{"formula": "rhombohedral AlSnS2", "sg": "R-3m", "xc": "vdW-DF-C09", "density of states within about 0.4 eV of the Fermi energy [states/eV per atom]": 0.227}
{"formula": "Y4SiGeS2", "sg": "I-4m2", "case": "As substituting for Ge, 1 in 4", "xc": "HSEsol", "density of states within about 0.4 eV of the Fermi energy [states/eV per atom]": 0.124}
{"formula": "Mg8Ga", "sg": "I4/mmm", "case": "Sn substituting for Ga, 1 in 8", "xc": "LDA", "density of states within about 0.4 eV of the Fermi energy [states/eV per atom]": 0.354}
{"formula": "HfNb11", "sg": "C2/m", "xc": "r2SCAN+SOC", "density of states within about 0.4 eV of the Fermi energy [states/eV per atom]": 1.367}